* Cu (111), bare, reaction Al(iBu)3 → C12H26Al* + H* (by C-H scission; Al(iBu)3 = triisobutylaluminium) at a full inhibitor layer of aniline (bound by aniline → C6H6N* + ½ H2; 5.4 per nm²), 1.48 nm² cell: optB88-vdW//r2SCAN+rVV10 (remark: not checked against measurements; a surface atom is drawn up, over an unknown barrier; an unconfirmed saddle) saddle-point energy relative to the isolated reactants 1.09 eV, barrier height measured from the adsorbed state 2.03 eV, change in transition-state energy on inhibition, inhibited minus uninhibited, most favourable site on each surface 1.70 eV
* W (110), bare, reaction Ta(NtBu)(NMe2)3 → C10H26N4Ta* + H* (by C-H scission; Ta(NtBu)(NMe2)3 = (tert-butylimido)tris(dimethylamido)tantalum) at a full inhibitor layer of aniline (bound by aniline → C6H6N* + ½ H2; 2.7 per nm²), less one molecule per cell,, 1.48 nm² cell: optB88-vdW//r2SCAN+rVV10 (remark: not checked against measurements) saddle-point energy relative to the isolated reactants -0.49 eV, change in transition-state energy on inhibition, inhibited minus uninhibited, most favourable site on each surface 2.78 eV, E(adsorbed products) − E(separated reactants) -1.27 eV